Calculated properties

Compound; Case; Functional; Remark; Bader charge of the reacting O atom at the transition state [e]; Bader charge of the reacting H atom at the transition state [e]; Bader charge of the reacting Fe atom at the transition state [e]
α-cristobalite SiO₂(101) surface with a single-silanol density of 4.9 nm⁻²; reaction O-H* + FeCp2 → O-Fe(C5H5)* + CpH (first ligand exchange), surface supercell of 1.63 nm²; r²SCAN+rVV10; "a structure isn't fully relaxed; its electronic state is in doubt"; -1.45; 0.46; 1.03